free pair of neutral aluminum and bismuth atoms, lowest state found, referenced to the free atoms
functional: scalar-relativistic r2SCAN
remark: not checked against measurements
interatomic potential at 0.25 Å: 10113.8 eV
interatomic potential at 0.3 Å: 6512.4 eV
interatomic potential at 0.35 Å: 4409.9 eV
interatomic potential at 0.4 Å: 3090.7 eV
interatomic potential at 0.45 Å: 2212.8 eV
interatomic potential at 0.5 Å: 1615.6 eV